Calculated properties

* Ba₂CuAuN in P4/mmm: r²SCAN+rVV10 E_f -0.54 eV per atom